Within r2SCAN on HSE06 geometries, fluorine substituting for carbon adjacent to vanadium substituting for silicon in 4H-SiC (space group P63mc) (4H polytype, charge +2, spin 1, on the hexagonal site of C and the quasi-cubic site of Si, about C1 symmetry, nucleus: C with 3 Si at 1.85 to 1.86 Å and 1 V at 1.99 Å, 1.99 Å from the atom with the most spin) is found to have a ∫(ρ↑ − ρ↓) dV over the atom's Voronoi cell of -0.015 electrons.